Calculations on BaCoGa in P21/m with r2SCAN+rVV10 yield a Co–Co nearest-neighbor distance of 2.32 Å, a distance between the nearest cobalt and gallium atoms of 2.41 Å and a distance between the nearest barium and cobalt atoms of 3.01 Å.

With r2SCAN+rVV10, we obtain for AuBO3 in No. 14 a formation enthalpy of -1.29 eV atom⁻¹.

With r2SCAN with HSE06 band edges, we obtain for Sn on Zn's site in wurtzite ZnO in P63mc (remark: further charges may be stable) a trap level Et − Ev (2+/+) of 2.40 eV and a trap depth Ec − Et (2+/+) of 0.13 eV.

Calculations on a (100)-oriented half-Heusler MgCuSn surface (top layer Cu, then MgSn) with r2SCAN yield a work function φ of 3.95 eV.

Calculations on an erbium dopant on a zirconium site (Er_{Zr}) in Zr3SiO8 in No. 121 (at (0, 0, 0), Wyckoff 2a) with r2SCAN with HSE06 band edges (remark: 4f levels left out) yield a trap level Et − Ev (0/-) of 0.72 eV and a trap depth Ec − Et (0/-) of 4.93 eV.

Calculations on a (010)-oriented alpha-ZnMoO4 surface (top layer half a plane of O, then ZnMoO (out of Zn2MoO2), half a plane of O and 3 O, from the bulk band edges) with HSE06 yield a VBM depth below vacuum of 8.59 eV.

Calculations on a nitrogen dopant on a selenium site (N_{Se}) in TlLaGeSe4 in No. 61 (8c site (0.09, 0.66, 0.7), most favorable growth conditions for this defect) with r2SCAN+rVV10 with HSE06 band edges yield a defect formation enthalpy with the Fermi energy at midgap of 2.13 eV.

With r2SCAN, we obtain for the neutral nickel vacancy (V_{Ni}) in Ni2HfSb in No. 194 (Ni-rich) an E_f of 0.69 eV.

Calculations on a (100)-oriented La2Au surface in No. 62 (top layer La, then Au and, on the other side, top layer 2 La, then La) with r2SCAN yield an average surface formation energy of 0.94 J m⁻² and a mean tensile surface stress averaged over in-plane directions of 1.1 N/m.

With r2SCAN+rVV10, we obtain for the (10-1) surface of Eu3Al2As4 in C2/c (ending in Al over EuAs) a γ_surf of 0.72 J m⁻².

Calculations on UNBr in No. 129 with r2SCAN+rVV10 yield a distance between the nearest uranium and nitrogen atoms of 2.29 Å and a distance between the nearest uranium and bromine atoms of 3.23 Å.

With r2SCAN with HSE06 band edges, we obtain for a fluorine dopant on a sulfur site (F_{S}) in monoclinic Ga2S3 (lattice site 4a (0.2 0.09 0.63), growth environment most favourable for its incorporation) an energy of formation for net charge +1 with the electron chemical potential at the VBM of -0.64 eV, an energy of formation for net charge 0 with the electron chemical potential at the VBM of 1.50 eV, an energy of formation for net charge -1 with the electron chemical potential at the VBM of 3.09 eV, an energy of formation for net charge -2 with the electron chemical potential at the VBM of 6.24 eV and an energy of formation for net charge -3 with the electron chemical potential at the VBM of 9.13 eV.

With r2SCAN, we obtain for the (100) surface of Hg2ZnO3 in Cmc21 (ending in Hg over O) a half the trace of the surface stress tensor (tensile positive) of -1.2 N/m.

With r2SCAN+rVV10, we obtain for the (101) surface of InGaSb2 in I-42d (ending in half a plane of Sb over Ga) a surface relaxation Δz of the outer Sb atoms (relative to the slab center, outward positive) of -0.15 Å.

With DD-RSH-CAM, we obtain for an aluminum dopant on a tin site (Al_{Sn}) in SrSnF6 in No. 225 (remark: further charges may be stable) a trap level Et − Ev (+/0) of 5.26 eV, a trap depth Ec − Et (+/0) of 8.37 eV, a trap level Et − Ev (0/-) of 5.96 eV and a trap depth Ec − Et (0/-) of 7.68 eV.

With r2SCAN with HSE06 band edges, we obtain for a native sulfur interstitial (S_{i}) in α-YSF in No. 129 (remark: further charges may be stable) a 0–0 transition energy for electron capture starting from charge state +1 of 1.46 eV, a Franck–Condon shift for electron capture at charge +1 of 0.51 eV, an average vibrational quantum for electron capture by a centre of charge +1 of 35 meV, a lower bound on the Huang–Rhys factor S for electron capture in charge state +1 of 14.5, a classical barrier for nonradiative electron capture in the +1 charge state of 0.44 eV and an emission peak energy for radiative electron capture in charge state +1 of 0.95 eV.

With HSE06, we obtain for the (100) surface of K3O(NO2) in I4cm (ending in K over O, from the bulk band edges) a VBM depth below vacuum of 2.41 eV.

Calculations on a (011)-oriented Ba3Al2P4 surface in No. 62 (top layer Ba, then P) with r2SCAN+rVV10 yield a γ_surf of 0.82 J m⁻².

With r2SCAN+rVV10, we obtain for a self-trapped hole (STH) in BaAgAs in No. 194 (remark: no self-trapped carrier was found) a self-trapping energy EST of 0.00 eV.

Calculations on a (10-11)-oriented Ca4ZnSn2 surface in No. 166 (top layer Ca, then Sn, Ca and Zn) with r2SCAN yield a γ_surf of 0.84 J m⁻².

With r2SCAN, we obtain for a (001)-oriented Sr2LaTa3O11 surface in No. 71 (top layer Sr, then 2 O) a filled surface-state level above Ev of 0.14 eV and a half the trace of the surface stress tensor (tensile positive) of 0.2 N/m.

With r2SCAN+rVV10, we obtain for TlRuO3 in No. 148 a size of the spin moment per ruthenium atom with spin-orbit interaction included of 1.32 μB.

With HSE06, we obtain for interstitial hydrogen (H_{i}) in low-temperature monoclinic BiPO4 a trap level Et − Ev (+/-) of 4.44 eV and a trap depth Ec − Et (+/-) of 0.89 eV.

With r2SCAN, we obtain for a (11-21)-oriented β-V2N surface in No. 162 (top layer N, then 3 V) a work function φ of 4.22 eV.